Calculated properties

According to vdW-DF-C09, PdIrCo2 [P21/m] has a density of states within about 0.2 eV of the Fermi level of 1.256 states/eV per atom, a spin polarisation near the Fermi level of -18.49 % and a largest spin moment on one atom of 1.759 μB.

At the DFT-r2SCAN level, SnCr2Ag2S6 [C2/m] (C2/m site ordering, fraction of unlike pairs = 33%) (remark: doubtful: the cells may differ in a second way, such as a distortion that only some of them made, so their differences needn't come from the stated change) shows an energy of formation of -0.64 eV/atom.

According to GAM, RbTlSc2Se4 [P-6m2] has a volume of 28.7 Å³/atom.

At the DFT-r2SCAN level, AlGa3As4 [Cm] shows a mean distance from the As site to its 4 nearest neighbours of 2.456 Å.

At the DFT-PBEsol level, SnGe3S4 [Pmmm] shows a volume of 20.2 Å³/atom.

At the HSE12s level, Sn2Cu2U [P4/nmm] shows a density of states within about 0.2 eV of the Fermi level of 0.271 states/eV per atom, a spin polarisation near the Fermi level of 10.71 % and a largest spin moment on one atom of 2.811 μB.

At the MACE-MPA-0 (machine-learned potential) level, Mg2Pb3Se5 [R-3m] shows a bulk modulus of 50 GPa.

At the DFT-PBEsol level, AlGaTe2 [I4/mcm] (fixed GaAlSe2 cell) shows a density of states within about 0.2 eV of the Fermi level of 0.060 states/eV per atom.

According to DFT-r2SCAN, GaNa3Te4 [I-42m] has a density of 3.592 g/cm³, a mean distance to the nearest neighbour of 2.781 Å, a lattice constant a of 6.186 Å, a lattice constant c of 15.69 Å and a mean distance from the Na site to its 4 nearest neighbours of 3.060 Å.

According to DD-RSH-CAM, Sc2SrS3O [Cmc21] ((001) biaxial strain, ε = +1.5%) has a theoretical smallest direct gap of 2.749 eV.

At the DFT-PBEsol level, Sn4GeSi3 [P3m1] shows a theoretical band gap of 0.00 eV.

At the DFT-PBEsol level, SnGe3C6 [R3m] shows a density of states within about 0.2 eV of the Fermi level of 0.179 states/eV per atom.

At the DFT-PBEsol level, NiIn2O4 [Fd-3m] (spins ferromagnetic) shows an energy of formation of -1.24 eV/atom.

According to DFT-r2SCAN, Al4InN2As3 [R3m] has an energy of formation of -0.50 eV/atom.

According to r²SCAN-L, CoPt7 [I4/mmm] (remark: not the ground state) has a net moment of 0.00 μB/atom.

At the r²SCAN+D3(BJ) level, C16H15 [P-1] (at 2 GPa) shows a volume of 7.7 Å³/atom.